DFT results

* tetragonal Cs₂CrCl₂F₄ in I4/mmm, tetragonal: r2SCAN+U+rVV10 Curie–Weiss temperature -1.7 K
* orthorhombic Tl₂Fe₃S₄ in Ibam, orthorhombic: r²SCAN (remark: With all its spins parallel, the crystal lies 136 meV per spin above this order in r2SCAN, which is far more than in the model. So its spins don't follow the model, and none of these values can be relied on) Curie–Weiss temperature -176 K
* monoclinic CrTa₂O₅N in C2/m, monoclinic: r2SCAN+U Curie–Weiss temperature -22 K
* trigonal KPbCrF₆ in P3̄1c, trigonal: r2SCAN+U Curie–Weiss temperature 0.15 K
* FeTeCl7 in P1: r2SCAN+U+rVV10 Curie–Weiss temperature -12 K
* monoclinic Li₃MnRuO₆ in C2, monoclinic: r2SCAN+U Curie–Weiss temperature -83 K
* cubic Rb₂Mn₂(SO₄)₃ in P2₁3, cubic: r2SCAN+U Curie–Weiss temperature -19 K
* triclinic Sr₁₆Cu₈O₂₃ in P1̄, triclinic: r²SCAN Curie–Weiss temperature -275 K